Calculated properties

| Crystal | Method | Remark | Result |
|---|---|---|---|
| non-crystalline GeSe₉ | r2SCAN with HSE06's shift | a learned potential made the glass; this method failed a lab check: Tauc gap, between like materials | theoretical Tauc gap 1.579 eV |
| non-crystalline Al–Si–O–N (20.6 at.% Al, 16.8 at.% Si, 58.9 at.% O and 3.8 at.% N) | r2SCAN with HSE06's shift | a learned potential made the glass | theoretical Tauc gap 5.843 eV; refractive index at 633 nm 1.586 |
| non-crystalline In–Zn–W–O (27.1 at.% In, 8.3 at.% Zn, 3.9 at.% W and 60.7 at.% O) | r2SCAN with HSE06's shift | a learned potential made the glass | theoretical Tauc gap 2.604 eV; refractive index at 633 nm 2.106 |
| amorphous Si39Mg35B26 oxynitride with 22% N | r2SCAN with HSE06's shift | a learned potential made the glass | theoretical Tauc gap 5.613 eV; refractive index at 633 nm 1.674 |
| non-crystalline Al–Hf–O–N (22.2 at.% Al, 17.4 at.% Hf, 44.7 at.% O and 15.7 at.% N) | r2SCAN with HSE06's shift | a learned potential made the glass | theoretical Tauc gap 4.252 eV; refractive index at 633 nm 2.046 |
| amorphous Hf67La18Y15 oxynitride with 24% N | r2SCAN with HSE06's shift | a learned potential made the glass | theoretical Tauc gap 3.796 eV; refractive index at 633 nm 2.224 |
| non-crystalline GeAsSe (atomic ratio Ge:As:Se = 28:37:35) | r2SCAN with HSE06's shift | a learned potential made the glass; this method failed a lab check: Tauc gap, between like materials | theoretical Tauc gap 1.009 eV |
| non-crystalline Si–Ge–B–O (21.2 at.% Si, 8.2 at.% Ge, 4.8 at.% B and 65.9 at.% O) | r2SCAN with HSE06's shift | a learned potential made the glass | theoretical Tauc gap 6.383 eV; refractive index at 633 nm 1.505 |
| amorphous Hf54Ta46 oxide | r2SCAN with HSE06's shift | a learned potential made the glass | theoretical Tauc gap 4.804 eV; refractive index at 633 nm 2.135 |
| non-crystalline Hf–Ti–Al–Si–O (15.7 at.% Hf, 9.9 at.% Ti, 4.8 at.% Al, 3.8 at.% Si and 65.9 at.% O) | r2SCAN with HSE06's shift | a learned potential made the glass | theoretical Tauc gap 4.262 eV; refractive index at 633 nm 2.071 |
| non-crystalline Nb–La–O (26.9 at.% Nb, 2.3 at.% La and 70.8 at.% O) | r2SCAN with HSE06's shift | a learned potential made the glass | theoretical Tauc gap 4.169 eV |
| non-crystalline Zr–Ta–Al–O (16.5 at.% Zr, 11 at.% Ta, 4.8 at.% Al and 67.7 at.% O) | r2SCAN with HSE06's shift | a learned potential made the glass | theoretical Tauc gap 4.867 eV; refractive index at 633 nm 2.082 |
| amorphous Al47Hf37Si16 oxide | r2SCAN with HSE06's shift | a learned potential made the glass | theoretical Tauc gap 6.031 eV; refractive index at 633 nm 1.832 |
| non-crystalline Al–Sc–Si–Hf–O–N (25.2 at.% Al, 8.8 at.% Sc, 5.9 at.% Si, 2.1 at.% Hf, 40 at.% O and 18 at.% N) | r2SCAN with HSE06's shift | a learned potential made the glass | theoretical Tauc gap 4.499 eV; refractive index at 633 nm 1.935 |
| non-crystalline Hf–Sr–O–N (29.5 at.% Hf, 9.8 at.% Sr, 44.3 at.% O and 16.4 at.% N) | r2SCAN with HSE06's shift | a learned potential made the glass | theoretical Tauc gap 3.563 eV; refractive index at 633 nm 2.159 |
| non-crystalline Hf–Si–Ta–O (19.1 at.% Hf, 11.2 at.% Si, 2.6 at.% Ta and 67.1 at.% O) | r2SCAN with HSE06's shift | a learned potential made the glass | theoretical Tauc gap 5.162 eV; refractive index at 633 nm 1.876 |
| non-crystalline B–Si–Y–O (21.9 at.% B, 11.3 at.% Si, 4.5 at.% Y and 62.3 at.% O) | r2SCAN with HSE06's shift | a learned potential made the glass | theoretical Tauc gap 7.017 eV; refractive index at 633 nm 1.561 |
| amorphous Si72Ba19Mg9 oxynitride with 59% N | r2SCAN with HSE06's shift | a learned potential made the glass | theoretical Tauc gap 4.366 eV; refractive index at 633 nm 1.836 |
| non-crystalline GeAsTeS (atomic ratio Ge:As:Te:S = 28:27:26:19) | r2SCAN with HSE06's shift | a learned potential made the glass; this method failed a lab check: Tauc gap, between like materials | theoretical Tauc gap 0.761 eV |
| non-crystalline Hf–Ba–La–O (21.3 at.% Hf, 15.1 at.% Ba, 2.3 at.% La and 61.2 at.% O) | r2SCAN with HSE06's shift | a learned potential made the glass | theoretical Tauc gap 5.383 eV; refractive index at 633 nm 1.938 |
| non-crystalline GeSbTeSe (atomic ratio Ge:Sb:Te:Se = 31:37:27:5) | r2SCAN with HSE06's shift | a learned potential made the glass; this method failed a lab check: Tauc gap, between like materials | theoretical Tauc gap 0.320 eV |
| non-crystalline Si–Ba–O (31.3 at.% Si, 3.1 at.% Ba and 65.6 at.% O) | r2SCAN with HSE06's shift | a learned potential made the glass | theoretical Tauc gap 6.701 eV; refractive index at 633 nm 1.505 |
| amorphous Ge49Se51 | r2SCAN with HSE06's shift | a learned potential made the glass; this method failed a lab check: Tauc gap, between like materials | theoretical Tauc gap 0.900 eV |
| non-crystalline Si–Ge–Al–Ca–O (17.4 at.% Si, 7.2 at.% Ge, 6.1 at.% Al, 5.4 at.% Ca and 63.8 at.% O) | r2SCAN with HSE06's shift | a learned potential made the glass | theoretical Tauc gap 5.564 eV; refractive index at 633 nm 1.579 |
| non-crystalline GeSbTeSe (atomic ratio Ge:Sb:Te:Se = 13:50:20:17) | r2SCAN with HSE06's shift | a learned potential made the glass; this method failed a lab check: Tauc gap, between like materials | theoretical Tauc gap 0.225 eV |
| non-crystalline Si–Al–B–O–N (26.6 at.% Si, 12.1 at.% Al, 2.9 at.% B, 24 at.% O and 34.5 at.% N) | r2SCAN with HSE06's shift | a learned potential made the glass | theoretical Tauc gap 4.925 eV; refractive index at 633 nm 1.842 |
| non-crystalline Si–Ca–Al–O (24.5 at.% Si, 6.9 at.% Ca, 5.1 at.% Al and 63.5 at.% O) | r2SCAN with HSE06's shift | a learned potential made the glass | theoretical Tauc gap 6.668 eV; refractive index at 633 nm 1.548 |
| non-crystalline Si–Al–O–N (23.8 at.% Si, 15.2 at.% Al, 42.1 at.% O and 18.9 at.% N) | r2SCAN with HSE06's shift | a learned potential made the glass | theoretical Tauc gap 5.358 eV; refractive index at 633 nm 1.722 |
| non-crystalline Al–Mg–O (30.9 at.% Al, 11.4 at.% Mg and 57.7 at.% O) | r2SCAN with HSE06's shift | a learned potential made the glass | theoretical Tauc gap 5.139 eV; refractive index at 633 nm 1.652 |
| amorphous Hf55La36Si9 oxide | r2SCAN with HSE06's shift | a learned potential made the glass | theoretical Tauc gap 5.610 eV; refractive index at 633 nm 2.016 |
| amorphous Nb69Ti31 oxide | r2SCAN with HSE06's shift | a learned potential made the glass | theoretical Tauc gap 4.119 eV; refractive index at 633 nm 2.241 |
| non-crystalline GeSiSe (atomic ratio Ge:Si:Se = 25:32:43) | r2SCAN with HSE06's shift | a learned potential made the glass; this method failed a lab check: Tauc gap, between like materials | theoretical Tauc gap 1.310 eV |